Simulation summary

## ordered SrTi0.5Zr0.5O3 (I4/m)
DFT (PBEsol) results
remark: without LO-TO splitting
highest optical phonon frequency at Γ: 807 cm⁻¹

## anti-CdI2-type Ag2O
DFT (PBE) results
bulk elastic modulus: 95 GPa

## In2GaSb3 (P3m1)
DFT-LDA results
density of states within about 0.2 eV of the Fermi energy: 0.038 states/eV per atom
G_VRH: 24.93 GPa
Young's modulus (Voigt–Reuss–Hill average): 63.90 GPa
C11: 85.10 GPa
C12: 31.74 GPa
C13: 27.79 GPa

## WSe3 (P4/ncc), (001) plane strained biaxially by -0.5%
GFN1-xTB (tight binding) results
remark: doubtful: it relaxed to a cell whose proportions differ from the given one's by over 8%
directionally averaged hole effective mass (harmonic mean): 0.985 m₀
strain-induced change in total energy: 0.445 meV/atom
average of the two in-plane principal stresses (tension taken as positive): -0.539 GPa